Simulation summary

When the (0 0 1) tetragonal Hf-In compound HfIn₂ surface (I4₁/amd) (film thickness 13.4 Å) is calculated with HSE06 hybrid DFT (remark: doubtful: it includes the strain energy of another functional's geometry), the surface energy σ is 1.2 J m-2.
When rhombohedral Ir-Pt-Ni compound IrPt₃Ni₃ (R3̄) is calculated with PBEsol+DMFT, the max. long-lived d moment (PM state) is 0.268 Bohr magnetons, the largest instantaneous d-shell magnetic moment is 1.059 Bohr magnetons and the quasiparticle mass enhancement 1/Z is 1.482.
When the I(Te) defect in hexagonal rubidium gold telluride RbAuTe (P6₃/mmc) (1/8 substitution) is calculated with HSE06 hybrid DFT (remark: doubtful: it includes the strain energy of another functional's geometry), the substitutional energy is 0.6 eV.
When the Fe(In) defect (site 1 of 8) in monoclinic ordered InP₀.₅As₀.₅ (Cm) (1/16 substitution) is calculated with BEEF-vdW (remark: doubtful: the moment doesn't fit the electron count, so bands are partly filled on this k-mesh), the total magnetization of the cell is 4.664 Bohr magnetons and the maximum site-projected spin moment is 3.315 Bohr magnetons.
We ran HSE06 hybrid DFT on the (010) surface of PbSnSTe (Cm) (6.4 Å film) and found that its calculated band-gap energy is 1.0 eV.
When the (1 0 0) tetragonal ordered Ba₀.₈Ca₀.₂F₂ surface (I4/m) (film thickness 9.5 Å) is calculated with r2SCAN meta-GGA, the surface energy σ is 1.0 J m-2.
We ran PET-OMat-S (machine-learned potential) on the (1 0 0) orthorhombic Si₂CSn surface (Fmm2) (film thickness 5.5 Å) and found that its surface energy σ is 1.0 J m-2.
When monoclinic MgCd₃Zn₂Te₂Se₄ (Cm) is calculated with MACE-MPA-0 (machine-learned potential), the ΔH_f is -0.7 eV per atom.
When the neutral V(Si) defect in tetragonal GeSi₄C₄Sn (I4̄) (40-site supercell) is calculated with HSE06 hybrid DFT, the average outward displacement of the defect's nearest neighbors is 0.027 Å and the largest displacement magnitude among host-lattice atoms is 1.925 Å.
We ran WC on the (010) surface of Sn2Te5 (C2/m) (6.4 Å film) and found that its workfunction is 4.3 eV.
When tetragonal ordered ZnS₀.₈Se₀.₂ (I4̄) is calculated with WC (remark: doubtful: it includes the strain energy of another functional's geometry), the ΔH_f is -0.7 eV per atom.
We ran optPBE-vdW on the W(Mn) defect in Heusler MnCo₂Sn (1/8 substitution) and found that its mean density of states in a window of roughly ±0.4 eV centred on E_F is 0.456 states/eV per atom, its electron spin polarization in an energy window around E_F is 29.18 %, its total magnetization of the cell is 39 Bohr magnetons and its maximum site-projected spin moment is 3.279 Bohr magnetons.